Calculated properties

r²SCAN+rVV10 predicts that Ca2SCl2 (P-3m1) has a magnetization M of 0.00 Bohr magnetons per atom.
r²SCAN+rVV10 gives monoclinic Pd3 Rb1 S2 (C2/m, #12) a magnetization M of 0.00 Bohr magnetons per atom.
r²SCAN+U predicts that orthorhombic Cs1 Fe1 O2 (Pca21, #29) has a magnetization M of 0.00 Bohr magnetons per atom.
r²SCAN+rVV10 predicts that triclinic Bi2 Cd1 K1 O6 (P-1, #2) has a magnetization M of 0.00 Bohr magnetons per atom.
r²SCAN+U+rVV10 predicts that rhombohedral Mn1 O3 Tc1 (R3c, #161) has a magnetization M of 0.00 Bohr magnetons per atom.
r2SCAN predicts that orthorhombic NaSCN (sodium sulfocyanate) (Pnma, #62) has a magnetization M of 0.00 Bohr magnetons per atom.
r²SCAN+rVV10 gives Y2Ni2Al (Immm) a magnetization M of 0.00 Bohr magnetons per atom.
r2SCAN gives hexagonal As3 La3 Sb2 Zr1 (P63/mcm, #193) a magnetization M of 0.00 Bohr magnetons per atom.
r²SCAN+D4 gives triclinic Cl3 Ga1 S4 Te2 (P-1, #2) a magnetization M of 0.00 Bohr magnetons per atom.
PBE predicts that Li2Nd2Si3 (Cmcm) (remark: 4f moments left out) has a magnetization M of 0.00 Bohr magnetons per atom.
HSE06+D3 predicts that CsTlO2 (P63/mmc) has a magnetization M of 0.00 Bohr magnetons per atom.
HSEsol predicts that tetragonal ordered Li2Ba0.5Sr0.5Te2 (P4/mmm, #123) has a magnetization M of 0.00 Bohr magnetons per atom.